Simulation summary

Q: What does r2SCAN, of the electrons alone, at long wavelengths give for InF3 (R-3c)?
A: The refraction index is 1.493 and the birefringence magnitude is 0.016.
In experiments on it, the refractive index is 1.453 (at 589 nm, only one index listed).

Task: estimate the r2SCAN, of the electrons alone, at long wavelengths result for AgPbMgF7 (Pnma).
Answer: refraction index 1.681 and birefringence magnitude 0.475

Task: estimate the r2SCAN, of the electrons alone, at long wavelengths result for K₃Ta₃O₆(BO₃)₂ (#189).
Answer: refraction index 1.968 and birefringence magnitude 0.055

Task: estimate the r2SCAN, of the electrons alone, at long wavelengths result for Na₄C₂N₄H₂(CN₂) (#5).
Answer: refraction index 1.614 and birefringence magnitude 0.066

Task: estimate the r2SCAN, of the electrons alone, at long wavelengths result for NaZnP (#129).
Answer: refraction index 2.805 and birefringence magnitude 0.459

Q: What does r2SCAN, of the electrons alone, at long wavelengths give for LiNbO3-type ZnTiO₃?
A: The refraction index is 2.350 and the birefringence magnitude is 0.145.

Task: estimate the PBEsol, of the electrons alone, at long wavelengths result for InI (#63).
Answer: refraction index 3.343 and birefringence magnitude 0.348

Q: What does PBEsol, of the electrons alone give for YBiCu₂S₄ (#156)?
A: The refraction index is 3.714 and the birefringence magnitude is 0.509.

Q: What does r2SCAN, of the electrons alone, at long wavelengths give for Na₂LiNbO₄ (#13)?
A: The refraction index is 1.851 and the birefringence magnitude is 0.210.

Task: estimate the r2SCAN, of the electrons alone, at long wavelengths result for trirutile LiNbWO₆.
Answer: refraction index 2.230 and birefringence magnitude 0.262

Q: What does r2SCAN, of the electrons alone, at long wavelengths give for ordered Na₁.₅Li₂.₅SiO₄ (#15)?
A: The refraction index is 1.569 and the birefringence magnitude is 0.008.

Task: estimate the r2SCAN, of the electrons alone, at long wavelengths result for Sc₂Se₃ (#148).
Answer: refraction index 2.930 and birefringence magnitude 0.066